First-principles data

Formula; Symmetry; System; Method; Result
silver subfluoride (Ag2F); -; -; r2SCAN, with the LDA for the positron; positron lifetime in the defect-free lattice 134 ps
LiTl2CeF6; Fm-3m, No. 225; -; r2SCAN, with the LDA for the positron; positron lifetime in the defect-free lattice 173 ps
O3-lithium cobalt dioxide; -; -; two-component LDA; positron lifetime in the defect-free lattice 127 ps
Cs2NaCeF6; Fm-3m; vacancy: Na; r2SCAN, with the LDA for the positron; "positron lifetime in the defect-free lattice 192 ps; normalized positron density integrated over a sphere of radius 2 Å centered on the Na vacancy 68 %"
LiSr2IrO6; I4/m, No. 87; -; two-component LDA; positron lifetime in the defect-free lattice 148 ps
GaZr4N4; P4mm, No. 99; -; r2SCAN, with the LDA for the positron; positron lifetime in the defect-free lattice 199 ps
Ni8O7; P-3m1, No. 164; -; r2SCAN, with the LDA for the positron; positron lifetime in the defect-free lattice 113 ps